compound & case & method & remark & transition-state energy relative to the separated reactants [eV] & transition-state energy relative to the adsorbed state [eV] & increase in TS energy caused by the inhibitor, relative to the uninhibited surface, each at its best site [eV] \\
\hline
W(110) (clean surface) & reaction Mo(NtBu)2(NMe2)2 → Mo(NtBu)2(NMe2)* + NMe2* (Mo(NtBu)2(NMe2)2 = bis(tert-butylimido)bis(dimethylamido)molybdenum) at a full inhibitor layer of trimethoxy(propyl)silane (bound by Si(nPr)(OMe)3 → SiC5H13O2* + CH2O* + ½ H2; 2.0 per nm²), 1.48 nm² supercell & rev-vdW-DF2//r²SCAN+rVV10 & not checked against measurements; the inhibitors move aside, over an unknown barrier & 2.79 & 3.55 & 7.54 \\